Calculated properties

Q: What does ωB97M-V/SMD//B3LYP-D4 give for the aqueous reaction of [GeF4-F]⁻ with H2O, aided by HF, that breaks the Ge–F bond (associative pathway, 3 additional explicit waters, etchant concentration 1 mol/L) (remark: this method missed its lab check)?
A: The ΔG‡(25 °C, largest rise from reactants or any earlier minimum) is 64.4 kJ mol⁻¹, the log10 of the pseudo-first-order Eyring rate constant per bond in s⁻¹ at 25 °C and 1 mol/L etchant is 1.5 and the per-bond log_10(k_TST/L mol⁻¹ s⁻¹) at 25 °C in the dilute limit is 4.9.

Q: What does PBE0-D3(BJ)/SMD//B3LYP-D4 give for the aqueous cleavage of the Si-O bond of Si(CH2SiH3)(OH)2-OSiH3 (a cluster model of a low-k film or a silane's monolayer) by HF (associative pathway, 3 additional explicit waters, etchant concentration 1 mol/L) (remark: this method missed its lab check)?
A: The ΔG‡(25 °C, largest rise from reactants or any earlier minimum) is 62.0 kJ mol⁻¹ and the log10 of the pseudo-first-order Eyring rate constant per bond in s⁻¹ at 25 °C and 1 mol/L etchant is 1.9.

Task: estimate the PBE0-D3(BJ)/SMD//B3LYP-D4 result for the aqueous cleavage of the Si-N bond of Si(NH2)(OH)2-NH2 (a cluster model of silicon nitride) by water (3 further explicit waters, in pure water, a second alternative to the lowest path found, associative path) (remark: this method missed its lab check; ωB97M-V's Si-N barriers are far below those from measured etch rates).
Answer: ΔG‡(25 °C, largest rise from reactants or any earlier minimum) 52.4 kJ mol⁻¹

Task: estimate the DLPNO-CCSD(T)/CBS//B3LYP-D4 plus ωB97M-V/SMD solvation result for the reaction of the F⁻ anion with Si(OH)3–OSiH3 (model compound for SiO2) that cleaves the Si–O linkage in water (associative pathway, 4 additional explicit waters, etchant concentration 1 mol/L) (remark: this method missed its lab check).
Answer: ΔG‡(25 °C, largest rise from reactants or any earlier minimum) 59.7 kJ mol⁻¹ and log10 of the pseudo-first-order Eyring rate constant per bond in s⁻¹ at 25 °C and 1 mol/L etchant 2.3

Task: estimate the LC-ωPBE-D3(BJ)/SMD//B3LYP-D4 result for the aqueous cleavage of the Si-O bond of SiF2-O in the ring SiF2O(SiH2O)4 (a cluster model of SiO2) by acid hydrolysis with H3O⁺ (associative pathway, 3 additional explicit waters, etchant concentration 1 mol/L) (remark: this method missed its lab check; probably too high, as the hydronium must stay beside the bond).
Answer: ΔG‡(25 °C, largest rise from reactants or any earlier minimum) 78.8 kJ mol⁻¹ and log10 of the pseudo-first-order Eyring rate constant per bond in s⁻¹ at 25 °C and 1 mol/L etchant -1.0

Task: estimate the PBE0-D3(BJ)/SMD//B3LYP-D4 result for the aqueous oxidation of the Ge-Si bond of Ge(SiH3)2(OH)-SiH3 (a cluster model of SiGe) by H2O2 (3 further explicit waters, etchant at 1 mol/L, multistep oxidation) (remark: this method missed its lab check; ωB97M-V's barriers for Ge and SiGe are far above those from measured etch rates).
Answer: ΔG‡(25 °C, largest rise from reactants or any earlier minimum) 98.5 kJ mol⁻¹ and log10 of the pseudo-first-order Eyring rate constant per bond in s⁻¹ at 25 °C and 1 mol/L etchant -4.5

Q: What does LC-ωPBE-D3(BJ)/SMD//B3LYP-D4 give for the aqueous cleavage of the Si-O bond of SiF-O at a corner of the cage Si4O6, whose other corners bear H (a cluster model of SiO2) by acid hydrolysis with H3O⁺ (3 further explicit waters, etchant at 1 mol/L, an alternative to the lowest path found, associative path) (remark: this method missed its lab check; probably too high, as the hydronium must stay beside the bond)?
A: The ΔG‡(25 °C, largest rise from reactants or any earlier minimum) is 61.3 kJ mol⁻¹.

Task: estimate the ωB97M-V/C-PCM//B3LYP-D4 result for the splitting of the Si–O linkage of Si(NHSiH3)(OSiH3)(OH)-OSiH3 (a molecular model of silicon oxynitride) by the F⁻ anion in aqueous media (associative pathway, 3 additional explicit waters, etchant concentration 1 mol/L) (remark: this method missed its lab check).
Answer: ΔG‡(25 °C, largest rise from reactants or any earlier minimum) 62.4 kJ mol⁻¹ and log10 of the pseudo-first-order Eyring rate constant per bond in s⁻¹ at 25 °C and 1 mol/L etchant 1.9

Task: estimate the r²SCAN-D4/SMD//B3LYP-D4 result for the aqueous cleavage of the Si-O bond of Si(OH)3-OPO(OH)2 (a cluster model of phosphosilicate glass) by water (helped by H3PO4) (3 further explicit waters, etchant at 1 mol/L, an alternative to the lowest path found, associative path) (remark: this method missed its lab check).
Answer: ΔG‡(25 °C, largest rise from reactants or any earlier minimum) 73.6 kJ mol⁻¹

Task: estimate the ωB97M-V/SMD//B3LYP-D4 result for the aqueous oxidation of the Ge-Ge bond of Ge(SiH3)2(OH)-GeH3 (a cluster model of SiGe) by HO2⁻ (3 further explicit waters, etchant at 1 mol/L, an alternative to the lowest path found, multistep oxidation) (remark: this method missed its lab check; ωB97M-V's barriers for Ge and SiGe are far above those from measured etch rates).
Answer: ΔG‡(25 °C, largest rise from reactants or any earlier minimum) 84.2 kJ mol⁻¹

Q: What does LC-ωPBE-D3(BJ)/SMD//B3LYP-D4 give for Ge–Ge bond cleavage in the SiGe cluster model Ge(GeH3)(SiH3)(OH)-GeH3 by F⁻ in aqueous solution (direct reaction in 1 M etchant without forming an adduct, 3 extra explicit solvent waters) (remark: this method missed its lab check; ωB97M-V's barriers for Ge and SiGe are far above those from measured etch rates)?
A: The ΔG‡(25 °C, largest rise from reactants or any earlier minimum) is 146.1 kJ mol⁻¹ and the log10 of the pseudo-first-order Eyring rate constant per bond in s⁻¹ at 25 °C and 1 mol/L etchant is -12.8.

Task: estimate the ωB97M-V/C-PCM//B3LYP-D4 result for the aqueous cleavage of the Si-N bond of SiF3-N(SiH3)2 (a cluster model of silicon nitride) by H2PO4⁻ (3 further explicit waters, etchant at 1 mol/L, a second alternative to the lowest path found, associative path) (remark: this method missed its lab check; ωB97M-V's Si-N barriers are far below those from measured etch rates).
Answer: ΔG‡(25 °C, largest rise from reactants or any earlier minimum) 50.9 kJ mol⁻¹

Task: estimate the ωB97M-V/C-PCM//B3LYP-D4 result for the aqueous cleavage of the Si-O bond of C8H24O4Si4 (SMILES C[Si]1(C)O[Si](C)(C)O[Si:1](C)(C)[O:2][Si](C)(C)O1, between its mapped atoms) by acid hydrolysis with H3O⁺ (associative pathway, 3 additional explicit waters, etchant concentration 1 mol/L) (remark: this method missed its lab check; probably too high, as the hydronium must stay beside the bond).
Answer: ΔG‡(25 °C, largest rise from reactants or any earlier minimum) 99.5 kJ mol⁻¹ and log10 of the pseudo-first-order Eyring rate constant per bond in s⁻¹ at 25 °C and 1 mol/L etchant -4.6

Q: What does LC-ωPBE-D3(BJ)/SMD//B3LYP-D4 give for hydrolytic cleavage of the silicon–carbon bond of the low-k organosilicate model compound Si(OH)3-CH3 by H3O⁺ in aqueous acid (extra explicit H2O: 3, etchant: 1 mol/L, mechanism: dissociative) (remark: this method missed its lab check; probably too high, as the hydronium must stay beside the bond)?
A: The ΔG‡(25 °C, largest rise from reactants or any earlier minimum) is 179.9 kJ mol⁻¹ and the log10 of the pseudo-first-order Eyring rate constant per bond in s⁻¹ at 25 °C and 1 mol/L etchant is -18.7.

Q: What does LC-ωPBE-D3(BJ)/SMD//B3LYP-D4 give for the aqueous cleavage of the Si-O bond of SiF-O at a corner of the cage Si4O6, whose other corners bear H (a cluster model of SiO2) by HF with H3O⁺ (associative mechanism, 3 additional explicit waters, preformed etchant complex at 1 mol/L) (remark: this method missed its lab check)?
A: The ΔG‡(25 °C, largest rise from reactants or any earlier minimum) is 50.0 kJ mol⁻¹ and the log10 k (Eyring, per bond, k in s⁻¹, 25 °C, 1 M preassociated etchant) is 4.0.

Task: estimate the ωB97M-V/SMD//B3LYP-D4 result for aqueous Si-O scission with the H3PO4/H3O⁺ pair as the etchant (Si(OSiH3)2(OH)-OSiH3 cluster for SiO2) (associative alternative to the most favorable pathway found, 1 M etchant as a preformed complex, 3 added explicit waters) (remark: this method missed its lab check).
Answer: ΔG‡(25 °C, largest rise from reactants or any earlier minimum) 71.4 kJ mol⁻¹

Q: What does LC-ωPBE-D3(BJ)/SMD//B3LYP-D4 give for the wet-etch step in which aqueous OH⁻ breaks the Si-O bond of SiH2(OH)-OSiH3 (a cluster representing HSQ) (associative pathway, 3 additional explicit waters, etchant concentration 1 mol/L) (remark: this method missed its lab check)?
A: The ΔG‡(25 °C, largest rise from reactants or any earlier minimum) is 49.8 kJ mol⁻¹ and the log10 of the pseudo-first-order Eyring rate constant per bond in s⁻¹ at 25 °C and 1 mol/L etchant is 4.1.

Q: What does ωB97M-V/C-PCM//B3LYP-D4 give for the Si(NH2)3-NHSiH3 + H2O reaction in aqueous solution (Si–N cleavage, silicon nitride cluster model) (extra explicit H2O: 3, medium: pure water, mechanism: associative) (remark: this method missed its lab check; ωB97M-V's Si-N barriers are far below those from measured etch rates)?
A: The ΔG‡(25 °C, largest rise from reactants or any earlier minimum) is 80.5 kJ mol⁻¹ and the lg(k/s⁻¹) per bond from Eyring theory in pure H2O at 25 °C is -1.3.

Q: What does PBE0-D3(BJ)/SMD//B3LYP-D4 give for the aqueous cleavage of the Ge-Si bond of Ge(OSiH3)3-SiH3 (a cluster model of SiGe under its native oxide) by F⁻ (3 further explicit waters, etchant at 1 mol/L, associative path) (remark: this method missed its lab check; B3LYP-D4 and ωB97M-V disagree, so the saddle may be misplaced; ωB97M-V's barriers for Ge and SiGe are far above those from measured etch rates)?
A: The ΔG‡(25 °C, largest rise from reactants or any earlier minimum) is 165.4 kJ mol⁻¹ and the log10 of the pseudo-first-order Eyring rate constant per bond in s⁻¹ at 25 °C and 1 mol/L etchant is -16.2.

Q: What does PBE0-D3(BJ)/SMD//B3LYP-D4 give for Si(SiH3)2(OH)-SiH3 + 2 HF (aqueous Si–Si cleavage, Si cluster model) (associative mechanism, 3 additional explicit waters, preformed etchant complex at 1 mol/L) (remark: this method missed its lab check)?
A: The ΔG‡(25 °C, largest rise from reactants or any earlier minimum) is 109.0 kJ mol⁻¹ and the log10 k (Eyring, per bond, k in s⁻¹, 25 °C, 1 M preassociated etchant) is -6.3.

Task: estimate the r²SCAN-D4/SMD//B3LYP-D4 result for the aqueous cleavage of the Ge-Ge bond of Ge(GeH3)(OH)2-GeH3 (a cluster model of germanium) by water (helped by H3PO4) (3 further explicit waters, etchant at 1 mol/L, direct path with no adduct) (remark: this method missed its lab check; ωB97M-V's barriers for Ge and SiGe are far above those from measured etch rates).
Answer: ΔG‡(25 °C, largest rise from reactants or any earlier minimum) 124.6 kJ mol⁻¹ and log10 of the pseudo-first-order Eyring rate constant per bond in s⁻¹ at 25 °C and 1 mol/L etchant -9.0

Q: What does LC-ωPBE-D3(BJ)/SMD//B3LYP-D4 give for the aqueous oxidation of the Si-Si bond of Si(SiH3)(CH3)(OH)-SiH3 (a cluster model of silicon with carbon) by HO2⁻ (3 further explicit waters, etchant at 1 mol/L, multistep oxidation) (remark: this method missed its lab check)?
A: The ΔG‡(25 °C, largest rise from reactants or any earlier minimum) is 56.9 kJ mol⁻¹ and the log10 of the pseudo-first-order Eyring rate constant per bond in s⁻¹ at 25 °C and 1 mol/L etchant is 2.8.

Q: What does ωB97M-V/C-PCM//B3LYP-D4 give for H3PO4-mediated water attack that cleaves the Si–O bond of Si(OSiH3)(CH3)2-OSiH3 (a molecular model of a low-κ organosilicate) in aqueous solution (direct reaction in 1 M etchant without forming an adduct, 3 extra explicit solvent waters) (remark: this method missed its lab check)?
A: The ΔG‡(25 °C, largest rise from reactants or any earlier minimum) is 112.9 kJ mol⁻¹ and the log10 of the pseudo-first-order Eyring rate constant per bond in s⁻¹ at 25 °C and 1 mol/L etchant is -7.0.

Q: What does r²SCAN-D4/SMD//B3LYP-D4 give for the aqueous cleavage of the Si-N bond of Si(NH2)3-NHSiH3 (a cluster model of silicon nitride) by H2O2 (keeping its O-O bond) (with 3 extra explicit water molecules and 1 M etchant, via an associative route other than the lowest route identified) (remark: this method missed its lab check; ωB97M-V's Si-N barriers are far below those from measured etch rates)?
A: The ΔG‡(25 °C, largest rise from reactants or any earlier minimum) is 44.1 kJ mol⁻¹.

Q: What does r²SCAN-D4/SMD//B3LYP-D4 give for the wet-etch step in which aqueous F⁻ breaks the Si-Cl bond of Si(SiH3)3-Cl (a model cluster for silicon previously etched with a halogen) (associative pathway, 2 additional explicit waters, etchant concentration 1 mol/L) (remark: this method missed its lab check; rough, as its top isn't a saddle)?
A: The ΔG‡(25 °C, largest rise from reactants or any earlier minimum) is 41.3 kJ mol⁻¹ and the log10 of the pseudo-first-order Eyring rate constant per bond in s⁻¹ at 25 °C and 1 mol/L etchant is 5.6.

Q: What does PBE0-D3(BJ)/SMD//B3LYP-D4 give for the aqueous cleavage of the Si-C bond of Si(OH)3-CH=CH2 (a cluster model of a low-k film, as made or after a plasma) by F⁻ (associative pathway, 3 additional explicit waters, etchant concentration 1 mol/L) (remark: this method missed its lab check)?
A: The ΔG‡(25 °C, largest rise from reactants or any earlier minimum) is 139.8 kJ mol⁻¹ and the log10 of the pseudo-first-order Eyring rate constant per bond in s⁻¹ at 25 °C and 1 mol/L etchant is -11.7.

Task: estimate the r²SCAN-D4/SMD//B3LYP-D4 result for aqueous Si-N scission with the HF/H3O⁺ pair as the etchant (Si(NH2)3-N(CH3)SiH3 cluster for SiCN) (associative alternative to the most favorable pathway found, 1 M etchant as a preformed complex, 3 added explicit waters) (remark: this method missed its lab check; ωB97M-V's Si-N barriers are far below those from measured etch rates).
Answer: ΔG‡(25 °C, largest rise from reactants or any earlier minimum) 42.7 kJ mol⁻¹

Q: What does r²SCAN-D4/SMD//B3LYP-D4 give for the aqueous oxidation of the Si-Si bond of SiH2-SiH2 in the ring SiH2(SiH2)3 (a cluster model of amorphous silicon) by peracetic acid (3 further explicit waters, etchant at 1 mol/L, multistep oxidation) (remark: this method missed its lab check)?
A: The ΔG‡(25 °C, largest rise from reactants or any earlier minimum) is 65.1 kJ mol⁻¹ and the log10 of the pseudo-first-order Eyring rate constant per bond in s⁻¹ at 25 °C and 1 mol/L etchant is 1.4.

Task: estimate the LC-ωPBE-D3(BJ)/SMD//B3LYP-D4 result for the aqueous oxidation of the Si-B bond of SiH2(OH)-BH3⁻ (a cluster model of boron-doped silicon) by peracetic acid (3 further explicit waters, etchant at 1 mol/L, one-step oxidation) (remark: this method missed its lab check).
Answer: ΔG‡(25 °C, largest rise from reactants or any earlier minimum) 130.2 kJ mol⁻¹ and log10 of the pseudo-first-order Eyring rate constant per bond in s⁻¹ at 25 °C and 1 mol/L etchant -10.0

Q: What does DLPNO-CCSD(T)/CBS//B3LYP-D4 plus ωB97M-V/SMD solvation give for the aqueous cleavage of the Si-H bond of SiF3-H by HF (3 further explicit waters, etchant at 1 mol/L, associative path) (remark: this method missed its lab check)?
A: The ΔG‡(25 °C, largest rise from reactants or any earlier minimum) is 59.6 kJ mol⁻¹ and the log10 of the pseudo-first-order Eyring rate constant per bond in s⁻¹ at 25 °C and 1 mol/L etchant is 2.4.

Task: estimate the r²SCAN-D4/SMD//B3LYP-D4 result for the aqueous cleavage of the Si-N bond of Si(NH2)2F-NHSiH3 (a cluster model of silicon nitride) by HF2⁻ (1 further explicit water, etchant at 1 mol/L, an alternative to the lowest path found, associative path) (remark: this method missed its lab check; with so few waters the separated reactants lie too high, so the etchant seems too reactive; ωB97M-V's Si-N barriers are far below those from measured etch rates).
Answer: ΔG‡(25 °C, largest rise from reactants or any earlier minimum) 46.1 kJ mol⁻¹

Q: What does LC-ωPBE-D3(BJ)/SMD//B3LYP-D4 give for the aqueous cleavage of the Si-N bond of Si(OH)2-NH in the ring Si(OH)2NH(SiH2NH)3 (a cluster model of silicon nitride) by H3PO4 (3 further explicit waters, etchant at 1 mol/L, associative path) (remark: this method missed its lab check; ωB97M-V's Si-N barriers are far below those from measured etch rates)?
A: The ΔG‡(25 °C, largest rise from reactants or any earlier minimum) is 35.0 kJ mol⁻¹ and the log10 of the pseudo-first-order Eyring rate constant per bond in s⁻¹ at 25 °C and 1 mol/L etchant is 6.7.